## amorphous InGaZnO4 of low density (5.53 g/cm³), O atom (bonded to 2 Ga and 1 Zn; 2.95 Å from the defect) at an O vacancy (charge +2; the missing O was bonded to 3 In and 1 Ga; nearest metals Ga at 2.1 Å, In at 2.4 Å, In at 2.4 Å, In at 2.6 Å and In at 3.1 Å)
LAK on r2SCAN geometries results
remark: such values missed their lab check; a learned potential made the glass
¹⁷O quadrupolar coupling constant C_Q: 4.37 MHz

## amorphous multicomponent oxide with In, Ga and Zn cations in a mole ratio of 4:2:3, O atom (bonded to 3 In and 1 Zn; 3.54 Å from the defect) at interstitial H (charge -1; as a hydroxyl; nearest metals Zn at 2.4 Å, Zn at 2.4 Å, Ga at 2.5 Å, Zn at 2.6 Å and Ga at 2.8 Å)
LAK on r2SCAN geometries results
remark: such values missed their lab check; a learned potential made the glass; it may ionize in a larger cell; metals trap two of the electrons, and in HSE06 such forms are almost never as stable as charge +1
¹⁷O quadrupolar coupling constant C_Q: -1.08 MHz